compound  case  method  remark  result
rutile TiO2 codoped with 1 Al_Ti and 1 P_Ti per 8 f.u.  most stable of the configurations tested, unstressed P1 structure, axes as in ideal rutile with a ≤ b  r2SCAN+rVV10  this method missed its lab check; the cell is polar, so this may be a frozen ferroelectric's response; undoped rutile TiO2 comes out much too soft  frequency of the soft mode polarized along a 107 1/cm; frequency of the soft mode polarized along b 142 1/cm; soft TO mode frequency for E ∥ c 154 1/cm; soft-mode fraction of the ionic dielectric tensor component ε_ion,aa 0.17; relative weight of the soft mode in the phonon part of the permittivity (E ∥ b) 0.14; soft-mode fraction of the ionic dielectric constant along c 0.24
the reaction HCO* → CO* + H* on Mo(110)  -  RPBE//rev-vdW-DF2  not checked against measurements  energy of reaction with all species adsorbed separately -0.27 eV
gaseous TaCl5(CO)  name: carbonylpentachlorotantalum  binary-encounter-Bethe (BEB) theory on Hartree-Fock orbitals with an ωB97M-V threshold  not checked against measurements; its ionization threshold is unsure; Hartree-Fock's electronic state may differ from DFT's  total electron-impact ionization cross section at the peak 20.4 Å²; incident electron energy at maximum ionization cross section 76 eV
α-cristobalite SiO2(101) with 4.9 Q3 silanols (single Si-OH) per nm²  reaction O-Hf(OMe)3* + H2O → O-Hf(OH)(OMe)2* + MeOH (co-reactant's ligand exchange; following O-H* + Hf(OMe)4 → O-Hf(OMe)3* + MeOH; the grafted Hf is bonded to one O and one OH of the surface), 1.63 nm² supercell  rev-vdW-DF2//r2SCAN+rVV10  not checked against measurements  pre-reaction adsorption energy, negative when bound -0.82 eV; reaction energy ΔE, separated reactants → separated products 0.03 eV; reaction energy excluding product desorption (separated reactants to adsorbed products) -0.69 eV; desorption energy of the gaseous product 0.72 eV